Computed values

cubic GeTiO₃ (Pm3̄m) / MACE-MPA-0 (machine-learned potential) / G_Hill: 59.93 GPa / Hill-averaged Young's modulus: 159.5 GPa / C11: 271.9 GPa / C12: 99.64 GPa / C44: 46.83 GPa / Voigt-Reuss-Hill Poisson ratio ν_VRH: 0.331
trigonal HfBaS₃ (P3m1) / DFT (PBE) / theoretical energy gap: 1.49 eV
Ca8Sb4OH2 (I4/mmm) / vdW-DF / formation energy from the elements: -1.38 eV atom⁻¹
orthorhombic BP (Fmm2), at the lattice parameters of BAs / rev-vdW-DF2 / bulk modulus B: 36 GPa [measured: unstrained BP (F-43m): bulk modulus 175 GPa (polycrystal, 298 K)]
half-Heusler LuNiSb (F-43m) / DFT (PBE) (remark: without LO-TO splitting) / highest phonon wavenumber at q = 0 (without LO–TO splitting): 183 1/cm
tetragonal Al₉Nb₃Ti₄ (P4/mmm), -1% (001) biaxial strain / revTPSS (remark: doubtful) / ΔE vs. the undeformed cell: 2.679 meV atom⁻¹
orthorhombic Ca₂BaSb₂ (Cmc2₁) / MACE-MPA-0 (machine-learned potential) / formation energy from the elements: -1.04 eV atom⁻¹
Ta2VC3 (Immm), +1.5% biaxial strain in the (100) plane / SCAN / electronic density of states near the Fermi level (within about 0.2 eV): 0.408 states/eV per atom
trigonal AgYOTe (P3m1) / r2SCAN+D3(BJ)-ATM / electronic density of states near the Fermi level (within about 0.2 eV): 0.197 states/eV per atom / average electron speed at the Fermi level: 2.571 10⁵ m/s
monoclinic MoW₂Ge₂Si₄ (Cm) / DFT (PBEsol) / theoretical energy gap: 0.00 eV
TiNbRh4 (F-43m) / MACE-MPA-0 (machine-learned potential) / average volume per atom: 15.5 Å³ per atom
hexagonal Mo₅Si₃ (P6₃/mcm), -2% uniaxial deformation along [0001] / DFT (PBE) / electronic density of states near the Fermi level (within about 0.4 eV): 0.809 states/eV per atom / ΔE vs. the undeformed cell: 6.631 meV atom⁻¹ / σ (uniaxial, tension positive): -6.967 GPa